DFT results

A sheet of SnSb2S2Te2 (R3m) (1 layer) was studied in HSE06 (remark: doubtful), where its ionization potential equals 5.35 eV.
Within WC, cubic WAu3 (Fm-3m) (remark: doubtful: it includes the strain energy of another functional's geometry) is found to have an energy of mixing from Au and W in the Im-3m structure of 483.7 meV/atom.
Within WC, a (11-20) slab of rhombohedral Al2CTe (R3m) (7.2 Å film) (remark: doubtful: it includes the strain energy of another functional's geometry) is found to have a surface energy of 0.63 J/m2.
Within PBE, tetragonal LuNi2B2C (I4/mmm) (remark: doubtful: the average over energy may be far from the value at the Fermi level itself, and can even change the other way) is found to have a density of states within about 0.4 eV of the Fermi level of 0.407 states/eV per atom.